When free holes in Sc2Zr8O19 [P-4m2] is calculated with HSE06 with spin–orbit coupling (remark: The holes are so heavy that they may hop rather than move in bands, which the calculation assumes), the peak relaxation-time-normalized power factor at 300 K is 4.3 ×10¹⁰ W/(m K² s), the peak relaxation-time-normalized power factor at 600 K is 13 ×10¹⁰ W/(m K² s) and the peak relaxation-time-normalized power factor at 900 K is 22 ×10¹⁰ W/(m K² s).
We ran HSE06 with spin–orbit coupling on n-type carriers in Ba2SnS3F2 [Pnma] and found that its peak relaxation-time-normalized power factor at 300 K is 4.0 ×10¹⁰ W/(m K² s), its peak relaxation-time-normalized power factor at 600 K is 7.8 ×10¹⁰ W/(m K² s) and its peak relaxation-time-normalized power factor at 900 K is 9.5 ×10¹⁰ W/(m K² s).